compound & case & functional & remark & intensity-weighted average harmonic wavenumber [cm^-1] \\
\hline
Q³ α-cristobalite SiO2(101) surface (4.9 SiOH nm⁻²) & band of the rock of CH3 bonded to N (the 2nd highest in wavenumber of 3 such; 3 modes per cell) at the reacting site after the step Mg-O-H* + Hf(NMe2)4 → Mg-O-Hf(NMe2)3* + HNMe2 (earlier: MgCp2 binds at O-H and loses Cp as CpH, then H2O replaces the grafted group's Cp with OH, releasing CpH), simulation cell of 1.6 nm² & PBEsol & such values missed their lab check in r2SCAN+rVV10; the product may have lower forms & 1107 \\